r²SCAN+rVV10 gives the polar Pca2₁ phase of ZrO2 with 6.25 cat.% Y and compensating vacancies on 1.56% of O sites (stress-free, one Zr30Y2O63 SQS, homogeneous ferroelectric reversal, oxygen shifting across the cation planes via the Pbcm phase) a saddle-point volume per cation site of 33.46 Å³ and a computed band gap Eg (at the transition state) of 3.62 eV.
r²SCAN+rVV10 predicts that antipolar o-ZrO2 (Pbca) with 3.12% Ni cation substitution compensated by 1.56% vacancies on the O sublattice (unstressed, disorder represented by a single Zr31NiO63 quasirandom cell) has a cell volume normalised by the number of cation sites of 33.64 Å³ and a N↑ − N↓ spin moment per cell, starting from parallel spins of 2 Bohr magnetons.
r²SCAN+rVV10 gives Ca/Hf co-substituted AlN in the layered hexagonal phase, kept flat, with cation-site fractions of 25% and 25%, respectively (unstressed, disorder represented by a single Al24Ca12Hf12N48 quasirandom cell) a cell volume normalised by the number of cation sites of 24.85 Å³ and an axial ratio of 1.254.
r²SCAN+rVV10 gives polar orthorhombic (Pca21) ZrO2 with Ce on 6.25% of the cation sites ((111) layer, -1% biaxial strain, one quasi-random Zr30Ce2O64 structure, lowest polarization-inversion path found with no constraint on the path, 32 formula units) a saddle-point volume per cation site of 34.22 Å³ and a computed band gap Eg (at the transition state) of 2.55 eV.
r²SCAN+rVV10 predicts that La,Ge-codoped polar orthorhombic (Pca2_1) Hf0.5Zr0.5O2 with La on 6.25% and Ge on 3.12% of the cation sites and compensating vacancies on 1.56% of the O sites (unstressed, disorder represented by a single Zr15Hf14La2GeO63 quasirandom cell) has a cell volume normalised by the number of cation sites of 34.37 Å³ and an average polar anion displacement relative to the fluorite structure of 0.243 Å.
r²SCAN+rVV10 gives tetragonal ZrO2:Si (P42/nmc, Si at 6.25% of cations) (epitaxially strained to the (111) plane of the polar phase at +3% biaxial strain, in its own lowest-energy orientation, single Zr30Si2O64 SQS) (remark: the tetragonal cell is distorted, and is tetragonal only on average) a cell volume normalised by the number of cation sites of 34.44 Å³ and a σ∥ (mean in-plane stress, tensile positive) of 4.8 GPa.
r²SCAN+rVV10 gives polar orthorhombic (Pca21) Hf0.5Zr0.5O2 with N on 6.25% of the anion sites and compensating vacancies on 3.12% of the O sites (stress-free, one quasi-random Hf16Zr16O58N4 cell, lowest unconstrained path found for polarization reversal in 32 formula units) a saddle-point volume per cation site of 33.75 Å³ and a computed band gap Eg (at the transition state) of 3.32 eV.
r²SCAN+rVV10 gives polar orthorhombic (Pca21) HfO2 with Mo on 6.25% of the cation sites and compensating vacancies on 3.12% of the cation sites (stress-free, one quasi-random Hf29Mo2O64 cell, lowest unconstrained path found for polarization reversal in 32 formula units) (remark: the saddle is unconfirmed) a saddle-point volume per cation site of 33.22 Å³ and a computed band gap Eg (at the transition state) of 2.46 eV.
r²SCAN+rVV10 gives layered hexagonal (held flat) AlN with Be on 12.5% of the cation sites and compensating vacancies on 4.17% of the N sites (stress-free, one quasi-random Al42Be6N46 cell) a cell volume normalised by the number of cation sites of 19.06 Å³ and an axial ratio of 1.256.
r²SCAN+rVV10 gives polar orthorhombic (Pca21) Hf0.5Zr0.5O2 with Ge on 3.12% of the cation sites (stress-free, one quasi-random Zr16Hf15GeO64 cell) a cell volume normalised by the number of cation sites of 33.46 Å³ and an average polar anion displacement relative to the fluorite structure of 0.268 Å.
r²SCAN+rVV10 predicts that the polar Pca2₁ phase of Hf0.5Zr0.5O2 with 12.5 cat.% Lu and compensating vacancies on 3.12% of O sites (stress-free, one Hf14Zr14Lu4O62 SQS, homogeneous ferroelectric reversal, oxygen shifting across the cation planes via the Pbcm phase) has a saddle-point volume per cation site of 33.51 Å³ and a computed band gap Eg (at the transition state) of 3.71 eV.
r²SCAN+rVV10 predicts that wurtzite AlN alloyed with Mg and Hf at 16.7% and 16.7% of the cation sites, respectively ((0001) layer biaxially strained by +2%, one Al32Mg8Hf8N48 quasirandom cell, no configurational averaging) has a cell volume normalised by the number of cation sites of 23.18 Å³, an axial ratio of 1.489, an average internal parameter u of 0.4007 and a σ∥ (mean in-plane stress, tensile positive) of 5.8 GPa.
r²SCAN+rVV10 gives La-substituted Al0.67Sc0.33N in the zinc blende structure, with a La cation site fraction of 8.33% (unstressed, disorder represented by a single Al28Sc16La4N48 quasirandom cell) a cell volume normalised by the number of cation sites of 24.71 Å³.
r²SCAN+rVV10 predicts that wurtzite GaN doped with 16.7% B on the cation sites (uniform switching path through layered-hexagonal, (0001) film, ε_biax = +1%, one quasirandom Ga40B8N48 cell) has a saddle-point volume per cation site of 21.74 Å³, a c/a ratio at the transition state of 1.683 and a computed band gap Eg (at the transition state) of 2.15 eV.
r²SCAN+rVV10 predicts that calcium-doped tetragonal HfO2 (space group P42/nmc) with Ca on 3.12% of its cation sites and compensating vacancies on 1.56% of its O sites (epitaxially strained to the (111) plane of the polar phase at +3% biaxial strain, in its own lowest-energy orientation, single Hf31CaO63 SQS) (remark: the tetragonal cell is distorted, and is tetragonal only on average) has a cell volume normalised by the number of cation sites of 33.86 Å³ and a σ∥ (mean in-plane stress, tensile positive) of 5.6 GPa.
r²SCAN+rVV10 gives HfO2 in the tetragonal P42/nmc phase with 12.5% gadolinium and 12.5% tantalum substitution on the cation sublattice (unstressed, disorder represented by a single Hf24Gd4Ta4O64 quasirandom cell) a cell volume normalised by the number of cation sites of 33.69 Å³.
r²SCAN+rVV10 predicts that wurtzite Ga0.75Sc0.25N with La on 12.5% of the cation sites (stress-free, one quasi-random Ga30Sc12La6N48 cell, lowest unconstrained path found for polarization reversal in 48 formula units) has a saddle-point volume per cation site of 26.70 Å³, a c/a ratio at the transition state of 1.594 and a computed band gap Eg (at the transition state) of 2.13 eV.
r²SCAN+rVV10 gives orthorhombic Pca2₁ Hf0.5Zr0.5O2 ((001) film, +3% biaxial strain, Hf16Zr16O64 SQS cell, homogeneous polarization switching via Pbcm with O crossing the cation planes) a saddle-point volume per cation site of 33.54 Å³ and a computed band gap Eg (at the transition state) of 3.87 eV.
r²SCAN+rVV10 gives monoclinic P21/c ZrO2 with 6.25% cation-site Y doping and 1.56% of O sites vacant for charge compensation (epitaxially strained to the (001) plane of the polar phase at -2% biaxial strain, in its own lowest-energy orientation, single Zr30Y2O63 SQS) a cell volume normalised by the number of cation sites of 34.42 Å³ and a σ∥ (mean in-plane stress, tensile positive) of -9.6 GPa.
r²SCAN+rVV10 predicts that t-phase (P42/nmc) HfO2 with La and Al dopants on 3.12% and 3.12% of the cation sites and compensating vacancies on 1.56% of the O sublattice (unstressed, disorder represented by a single Hf30LaAlO63 quasirandom cell) (remark: the tetragonal cell is distorted, and is tetragonal only on average) has a cell volume normalised by the number of cation sites of 33.02 Å³.
r²SCAN+rVV10 predicts that w-Al0.67Sc0.33N with Mg at 12.5% of the metal sites and charge-balancing vacancies at 4.17% of the N sites (unstressed, disorder represented by a single Al26Sc16Mg6N46 quasirandom cell) has a cell volume normalised by the number of cation sites of 23.53 Å³, an axial ratio of 1.468 and an average internal parameter u of 0.4132.
r²SCAN+rVV10 predicts that layered hexagonal phase of Al0.67Sc0.33N with a boron cation fraction of 2.08%, constrained to stay flat (unstressed, disorder represented by a single Al31Sc16BN48 quasirandom cell) has a cell volume normalised by the number of cation sites of 21.70 Å³ and an axial ratio of 1.268.
r²SCAN+rVV10 gives polar orthorhombic (Pca21) ZrO2 with Y on 12.5% of the cation sites and compensating vacancies on 3.12% of the O sites, with the dopants clustered on neighbouring sites (stress-free, Zr28Y4O62 cell, uniform polarization reversal with oxygen crossing the cation planes, through Pbcm) (remark: the polar phase is strongly distorted) a saddle-point volume per cation site of 34.03 Å³ and a computed band gap Eg (at the transition state) of 3.68 eV.
r²SCAN+rVV10 predicts that rock salt AlN with B on 2.08% of the cation sites (stress-free, one quasi-random Al47BN48 cell) has a cell volume normalised by the number of cation sites of 16.44 Å³.